First-principles data

According to r2SCAN meta-GGA, monoclinic La₃Au₄Si₂ (C2/m) has a La 5d electron count per atom (filled states) of 2.1, an occupied La 5d band center relative to the Fermi level of -2.81 eV, a La 4f electron count per atom (filled states) of 0.2, an occupied La 4f band center relative to the Fermi level of -2.04 eV, an Au 5d electron count per atom (filled states) of 9.5 and an occupied Au 5d band center relative to the Fermi level of -5.10 eV.
According to r2SCAN meta-GGA, monoclinic RbKIn₂O₂ (Cm) has a Rb 4p electron count per atom (filled states) of 5.9, a Rb 4p-band center vs. VBM (occupied states) of -11.95 eV, a K 3p electron count per atom (filled states) of 6.0, a K 3p-band center vs. VBM (occupied states) of -14.82 eV, an In 5s electron count per atom (filled states) of 1.3 and an In 5s-band center vs. VBM (occupied states) of -3.77 eV.